DFT results

A substitutional carbon impurity at the gallium site (C_Ga) in Al3GaP4 (P-43m) (ordered alloy, under the most favorable growth conditions for the defect, Δμ_C = 0 eV and Δμ_Ga = -1.05 eV relative to the elemental phases) was studied in r2SCAN with HSE06 band edges (remark: not checked against measurements), where its formation energy (charge +1, Fermi level at VBM) equals 2.43 eV, its formation energy (charge 0, Fermi level at VBM) equals 4.05 eV, its formation energy (charge -1, Fermi level at VBM) equals 5.83 eV and its defect formation energy at mid-gap equals 3.58 eV.
An O atom (of a hydroxyl; neighbours Ga at 2.07 Å (which has 5 O), In at 2.12 Å (4 O); H at 0.979 Å; 0.98 Å from the defect) at interstitial H (charge +1; as a hydroxyl; nearest metals Ga at 2.5 Å, In at 2.6 Å, In at 2.7 Å, Ga at 2.9 Å and Zn at 3.0 Å) in amorphous 1:1:2 indium-gallium-zinc oxide (broadening of 1 eV, energy axis shifted so the ZnO peak matches experiment) was studied in LAK with a full core hole on r2SCAN geometries (remark: not checked against measurements; a learned potential made the glass), where its O K-edge absorption cross section at the 1st of 2 peaks equals 1.38 Mb and its O K-edge XAS intensity at the top of peak 2 of 2 (as a cross section) equals 0.81 Mb.
An In atom (bonded to 6 O at 2.10 to 2.25 Å) in amorphous 1:4:1 indium-gallium-zinc oxide (no defects, quench #4) was studied in HSE06 on r2SCAN geometries (remark: such values missed their lab check, which had only other elements; a learned potential made the glass), where its ¹¹⁵In NQCC (C_Q) equals -63 MHz.
Within PBEsol, the band of the symmetric Si-C stretch of CH3 bonded to Si (one mode per cell) at the reacting site after the step N-H* + SiMe3(NMe2) → N-SiMe3* + HNMe2 on NH2/H-terminated GaN(10-10) (one NH2 on each surface Ga, one H on each surface N) (slab model with a cell area of 1.0 nm²) (remark: another conformer than in r2SCAN+rVV10; the product may have lower forms) is found to have a mean bond distance of the stretching bonds of 1.880 Å.
Within r2SCAN with HSE06 band edges, interstitial Cu in rutile GeO2 (P42/mnm) (in the growth that favours it most, with chemical potentials relative to the elements of 0 eV for Cu) (remark: a lower state may be missing; not checked against measurements) is found to have a formation energy (charge +2, Fermi level at VBM) of -0.85 eV, a formation energy (charge +1, Fermi level at VBM) of 1.60 eV and a defect formation energy at mid-gap of 2.91 eV.
gaseous NbF5(PMe3) (name: pentafluoro(trimethylphosphine)niobium) was studied in ωB97M-V//ωB97X-D3(BJ), where its E_cation(relaxed, weakly bound fragments) − E_cation(neutral geometry) equals -1.49 eV and its energy change of the anion on relaxation from the neutral geometry equals -0.76 eV.
Within r2SCAN, an In atom (bonded to 6 O; 3.78 Å from the defect) at an O vacancy holding one H (charge -1; as H on metal; the missing O was bonded to 4 In; nearest metals In at 2.0 Å, In at 2.4 Å, Zn at 2.6 Å, In at 2.8 Å and In at 2.8 Å) in amorphous In-Ga-Zn oxide (In:Ga:Zn = 10:1:1) (remark: such values missed their lab check, which had only other elements; a learned potential made the glass; it may ionize in a larger cell; metals trap two of the electrons, and in HSE06 such forms are almost never as stable as charge +1; includes a lasting rearrangement of the glass) is found to have a ¹¹⁵In NQCC (C_Q) of 243 MHz and an electric field gradient asymmetry parameter of 0.20.
Within r2SCAN, a substitutional molybdenum impurity at the tantalum site (Mo_Ta) in TaN (P-62m) (lowest-energy inequivalent site) is found to have a Mo Bader charge of 0.77 e, a local magnetic moment on Mo of 0 μB, an Ω_rel of -1.1 Å^3 and a minimum Mo-N distance of 2.02 Å.
H3O⁺-assisted cleavage of the Si–O bond by H3PO4 in water for the Si(OSiH3)2(OH)-OH cluster model of SiO2 (3 extra explicit H2O, [preassociated etchant] = 1 M, associative mechanism) was studied in PBE0-D3(BJ)/SMD//B3LYP-D4 (remark: this method missed its lab check), where its reactant-complex free energy at 25 °C, referenced to the free reactants equals 22.2 kJ mol⁻¹, its Gibbs free energy change at 25 °C from the separated reactants to transition state 1 (Si-O bond-forming step) equals 72.7 kJ mol⁻¹, its ΔG(INT1, adduct) at 25 °C relative to separated reactants equals 48.3 kJ mol⁻¹, its G(INT2, adduct) − G(separated reactants) at 25 °C equals 58.7 kJ mol⁻¹, its ΔG_TS2 relative to the free reactants (Si-O breaking, T = 25 °C) equals 59.9 kJ mol⁻¹ and its relative free energy of the product complex (PC) at 25 °C, with the sum of the isolated reactants set to zero equals 10.9 kJ mol⁻¹.
Rhodium in an interstitial position (Rh_i) in beta-Si3N4 (charge -2, spin 1/2, about C3h symmetry, nucleus: N with 3 Si at 1.71 to 1.77 Å, 2.96 Å from the atom with the most spin, mean of 6 alike) was studied in DD-PBE0 on HSE06 geometries (remark: this charge is never the stable one), where its ¹⁴N Fermi contact hyperfine constant equals 11.9 MHz, its ¹⁴N anisotropic hyperfine constant b (A∥ = a + 2b) equals 1.52 MHz, its CQ(¹⁴N) equals -2.23 MHz and its Voronoi atomic spin population ρ equals 0.039 electrons.
Within HSE06 ΔSCF on r2SCAN+rVV10 geometries, a Ti atom (bonded to 4 O, and to O of the surface) of intact adsorbed Ti(OiPr)4 on pristine MgO(100) (adsorbed at an areal density of 0.57/nm²) (remark: not checked against measurements; less sure, as electrons probably drifted into a level that the hole pulls down; less sure for a transition metal in a compound) is found to have a core-level Ti 2p3/2 binding-energy shift (relative to Ti bonded to 4 O in gaseous Ti(OiPr)4) of -0.42 eV.
Within HSE06 on r2SCAN geometries, an O atom (bonded to 4 In; 3.46 Å from the defect) at interstitial H (charge -1; as a hydroxyl; nearest metals In at 2.4 Å, Ga at 2.4 Å, In at 2.6 Å, In at 2.6 Å and In at 3.1 Å) in amorphous indium-gallium oxide (2:1 In:Ga) (remark: such values missed their lab check; a learned potential made the glass; metals trap two of the electrons, and in HSE06 such forms are almost never as stable as charge +1; includes a lasting rearrangement of the glass) is found to have an oxygen-17 quadrupolar coupling C_Q of 3.30 MHz.
Within r2SCAN, interstitial H near the interface of SiO2 on 4H-SiC(1-100) (1.8 Å into the amorphous SiO2 from interface 2, bonded to 1 O at charge +1, bonded to 1 C at charge -1) (remark: one site in one model; the H stays a proton, with its electrons on the stack's own atoms; not converged with the cell's size; its depth differs with its charge; the same calculation in HSE06 missed its lab check) is found to have an effective Hubbard correlation energy U of the defect at charge 0 of 0.23 eV.
Within r2SCAN with a full core hole, an O atom (neighbours In at 2.19 Å (which has 5 O), In at 2.25 Å (5 O), In at 2.29 Å (5 O), In at 2.32 Å (6 O); 1.68 Å from the defect) at an O vacancy (charge +2; the missing O was bonded to 4 In; nearest metals In at 2.0 Å, In at 2.3 Å, In at 2.5 Å, In at 2.6 Å and In at 3.1 Å) in amorphous 4:1:1 indium-gallium-zinc oxide (broadening of 1 eV, energy axis shifted so the ZnO peak matches experiment) (remark: not checked against measurements; a learned potential made the glass; includes a lasting rearrangement of the glass) is found to have an O K-edge absorption cross section at the 1st of 3 peaks of 1.24 Mb, an O K-edge XAS intensity at the top of peak 2 of 3 (as a cross section) of 0.69 Mb and a photoabsorption cross-section σ at the 3rd of 3 O K-edge peaks of 0.44 Mb.
antipolar orthorhombic (Pbca) HfO2 with Ba on 3.12% of the cation sites and Ta on 6.25% of the cation sites (stress-free, one quasi-random Hf29Ta2BaO64 cell) was studied in HSE06 on r2SCAN+rVV10 geometries (remark: not checked against measurements), where its highest occupied level relative to that of the polar Pca2_1 phase, aligned at the anions equals 0.08 eV and its CBM relative to the polar Pca21 phase's CBM, anion-aligned equals 0.00 eV.
An O atom (bonded to 1 In and 2 Ga; 3.85 Å from the defect) at interstitial H (charge +1; as a hydroxyl; nearest metals Zn at 2.4 Å, In at 2.7 Å, In at 2.7 Å, In at 2.8 Å and Zn at 2.9 Å) in amorphous In-Ga-Zn oxide (In:Ga:Zn = 2:1:2) was studied in LAK on r2SCAN geometries (remark: such values missed their lab check; a learned potential made the glass; the sign means little, as η is near 1), where its oxygen-17 quadrupolar coupling C_Q equals -3.98 MHz.
The aluminum-vacancy pair (Al_Si–V_O) in sinoite (Si2N2O) (ground-state configuration in each charge state) was studied in r2SCAN (remark: not checked against measurements), where its (+/−) charge transition level above the VBM equals 1.45 eV, its shift per unit pressure of the (+1/-1) defect level measured from the valence band edge, ET − EV equals -19 meV/GPa and its d[EC − ε(+1/-1)]/dP equals 85 meV/GPa.
Within r2SCAN, a substitutional vanadium impurity at the magnesium site in normal spinel Al2MgO4 is found to have a r_min(V–O), charge state q = -1 of 1.97 Å and a vanadium displacement from the lattice site in the -1 charge state of 0.29 Å.
Within r2SCAN-D4/SMD//B3LYP-D4, OH⁻ etching of the B–N bond of B(NH2)2–NHB(NH2)2 in water, a cluster representation of boron nitride (explicit solvation by 3 further H2O, 1 mol dm⁻³ etchant, by an associative mechanism) (remark: this method missed its lab check) is found to have a Gibbs free energy of activation ΔG‡ at 25 °C for the greatest climb from the reactants or any previously reached minimum of 92.4 kJ mol⁻¹ and a log10 of the per-bond transition state theory rate in s⁻¹ at 25 °C in 1 M etchant of -3.4.
diffusion of Zn along the Ru(0001)–TiN(111) coincidence boundary, TiN being Ti-terminated (coincidence-site match of 16:13 surface cells, θ = 13.9°, TiN strain 0.3%, 0.3%) was studied in PBEsol (remark: the same calculation in r2SCAN missed its lab check; an idealized interface), where its activation energy for diffusion along [2-1-10] (including any defect formation energy) equals 3.83 eV, its activation energy for diffusion along [01-10] (including any defect formation energy) equals 3.83 eV, its activation energy in the easiest direction minus the bulk value equals -1.15 eV and its Qgb − Qv + E_seg (minimum over directions, E_seg < 0 for segregation) equals -1.76 eV.
Within PBEsol on rescaled r2SCAN geometries, a free-standing [110] nanowire (d = 0.8 nm) of AlOs (Pm-3m) (Al8Os8 per period, 16 atoms in total) (remark: partly reconstructed from the ideal cut; functionals differ widely on its moments; its moments gain little, and may vanish with more k-points) is found to have a maximum magnetic moment per atomic site of 0.00 μB.
Be on Si's site next to interstitial O in 4H-SiC (P63mc) (4H polytype, charge 0, on the Si site with 4 C at 1.89 to 1.90 Å, atom: C with 1 O at 1.58 Å and 3 Si at 1.86 to 2.00 Å, 1.6 Å from the defect) was studied in r2SCAN ΔSCF (remark: such values missed their lab check), where its carbon 1s core-electron binding energy minus its value at the same site in the defect-free lattice equals 1.91 eV, its C 1s core-level shift with respect to the site-averaged pristine bulk value equals 1.93 eV, its C 1s initial-state CLS vs. the equivalent site in defect-free bulk equals 1.95 eV and its core-hole screening component of the carbon 1s XPS chemical shift vs. the same crystallographic site in the defect-free crystal equals -0.04 eV.
Within r2SCAN+rVV10, Ir(111), with a quarter layer of O in fcc hollows (2×2), after adsorbing 11.8 F per nm² (1.02 nm² cell) (remark: a rebuilt layer, which a real surface needn't reach; r2SCAN+rVV10's magnetism here may be an artefact) is found to have an average Bader atomic charge before the modification, for lifted surface Ir bonded to 3 of the added F of 0.23 e, a Bader charge after modification (mean), lifted surface Ir bonded to 3 added F of 2.31 e, an average length of the intact Ir–O back bonds before surface modification (lifted surface Ir bonded to 3 added F) of 2.026 Å and a final mean length of the Ir–O back bonds that survive modification, for surface Ir lifted and bonded to 3 added F of 1.951 Å.
Within HSE06 on r2SCAN geometries, a Ga atom (bonded to 4 O; 3.22 Å from the defect) at interstitial H (charge -1; as H on metal; nearest metals In at 1.8 Å, In at 2.2 Å, In at 2.5 Å, Ga at 3.0 Å and Ga at 3.2 Å) in amorphous In-Ga oxide (In:Ga = 1:1) (remark: such values missed their lab check; a learned potential made the glass; usually not the lowest form at this charge; the sign means little, as η is near 1) is found to have a ⁷¹Ga C_Q of 14.3 MHz.
Zn_5/(2×1)-O/W(110) (θ_O = 0.5 ML, O at 3-fold hollow sites) (before reaction with the surface) was studied in RPBE (remark: the same calculation in r2SCAN+rVV10 missed its lab check; a larger cell may hold a lower, longer shape; the flat form isn't level), where its ΔE(upright or heaped − flat-lying) equals 0.17 eV.
The sulfur-strontium pair (S_O–Sr_Hf) in monoclinic HfO2 (charge -2, on the O site with 3 Hf at 2.04 to 2.14 Å, atom: S with 4 Hf at 2.39 to 3.17 Å, 7 O at 2.64 to 2.98 Å and 1 Sr at 2.77 Å, part of the defect) was studied in r2SCAN ΔSCF (remark: such values missed their lab check, which had only other elements), where its S 2p core-level shift with respect to S_O in the 0 charge state equals -0.61 eV, its initial-state term of ΔEB(S 2p) (reference: S on the O site, defect charge 0) equals -0.59 eV and its core-hole screening contribution to the S 2p binding-energy shift with respect to substitutional S_O with charge 0 equals -0.02 eV.
Within r2SCAN, the recoil ejection of P from the surface of bare InP(110) surface (P atom held by 3 P-In bonds to the surface, 0.01 Å below the outermost atom, recoil direction 25° from the outward normal with random open azimuth, 1.47 nm² cell, 0 K) is found to have a mean length of its P-In bonds to the surface before the kick of 2.53 Å, a QTAIM charge of the kicked P atom prior to the kick of -0.80 e and an average net atomic charge (Bader) per In atom bonded to it before the recoil is applied of 0.86 e.
the gas-phase reaction CH3CH2NCH2 → C2H5 + CH2N was studied in r2SCAN+rVV10//PBE0-D3(BJ), where its enthalpy of reaction at 298 K equals 274.1 kJ mol⁻¹.
Interstitial C in VSi2 (P6222) was studied in RPBE (remark: not checked against measurements), where its formation energy above that of the most favorable C site, at the Si-rich extreme where the formation energy of a native defect falls to zero equals 0.84 eV.
The reaction Te(C2H5)2(g) → TeC2H5* + C2H5* (dissociative adsorption; TeC2H5 goes to the Ga atom and C2H5 to the P atom) at two bonded surface atoms (bare Ga and bare P) on clean GaP(110) slab (computational cell spanning 1.25 nm^2) was studied in transition-state theory on rev-vdW-DF2//r2SCAN+rVV10 (remark: r2SCAN+rVV10 missed its lab check on barriers), where its log10(kf/s⁻¹) at 400 °C starting from the adsorbed pre-reaction complex equals 1.0, its log10(kf/s⁻¹) at 550 °C starting from the adsorbed pre-reaction complex equals 3.3 and its log10(kf/s⁻¹) at 700 °C starting from the adsorbed pre-reaction complex equals 5.0.
The germanium-silicon pair (Ge_Zr–Si_Zr) in monoclinic ZrO2 (charge +1, spin 1/2, about C1 symmetry, nucleus: Si with 4 O at 1.64 to 1.68 Å, part of the defect, 2.84 Å from the atom with the most spin) was studied in HSE06 (remark: the isotropic part lacks core polarization), where its Fermi-contact hyperfine coupling a for silicon-29 equals 18.4 MHz and its anisotropic ²⁹Si hyperfine constant b (A∥ = a + 2b) equals 0.67 MHz.
Within PBEsol, the band of the bend of OH bonded to two Al (the 3rd highest in wavenumber of 3 such; one mode per cell) at the reacting site before the step O-H* + SiPh(OMe)3 → O-SiPh(OMe)2* + MeOH on hydroxylated (0001) surface of α-Al2O3 at a bridging OH coverage of 15.3 nm⁻² (slab model with a cell area of 1.4 nm²) (remark: such values missed their lab check in r2SCAN+rVV10; less sure, as it couples to atoms that were held) is found to have a harmonic wavenumber of 738 cm-1.